At the RPBE on rescaled r2SCAN geometries level, a freestanding 0.84 nm (001) film of NiSi (Pnma) (12 atomic layers, both faces Si-terminated and cut 0.59 Å above the next Ni layer, with 5.9 F atoms/nm² adsorbed in an ordered layer on the top face, 300 K, current along [100]) (remark: not checked against measurements; for the clean film: a slightly lower magnetic state may exist) shows a ballistic conductance normalised by that of the bare film for the same transport direction of 0.789.
At the r2SCAN+rVV10 level, the reaction Al-O + HF → Al-F + H-O of one molecule with one Al-O bond in amorphous Al2O3 (mean over 3 typical bonds) (remark: this method missed its lab check on reaction energies; a learned potential made the glass; the search is unsure in glasses with a metal; many such bonds gave no path; at some sites the attacked bond doesn't fully break) shows an energy of reaction from the separated gas molecule and glass, negative when energetically favored of -0.17 eV.